Computed values

| Compound | Symmetry | Theory | Remark | Excess enthalpy over a mechanical mixture of C2/m NbOI3 and C2/m TaOI3 [meV/atom] |
|---|---|---|---|---|
| TaNbO2I6 | Cm | DFT-PBEsol | doubtful: it includes the strain energy of another functional's geometry | -0.226 |